First-principles data

PBE predicts that Al3P2Sb (Imm2) (on the lattice of Ga3P2Sb) has an average distance from each atom to its closest neighbor of 2.430 Å and a mean Al-site bond distance (CN = 4) of 2.489 Å.
LDA gives MoReSe4 (P-6m2) an average DOS within approximately ±0.2 eV of the Fermi level of 0.623 states/eV per atom and a maximum atom-resolved spin moment of 0.001 μ_B.
r2SCAN gives Ga2NSb (P3m1, #156) an average DOS within approximately ±0.2 eV of the Fermi level of 0.357 states/eV per atom.
LDA predicts that TaNbO5 (Pm, #6) (-1% strain applied along the [001] axis) has a length of lattice vector a of 3.799 Å, a b of 3.809 Å, a c-axis length of 6.644 Å, a ρ_calc of 6.311 g/cm3, a largest O–ligand distance in the first coordination shell of 2.220 Å and a mean transverse strain ε_trans of 0.526 %.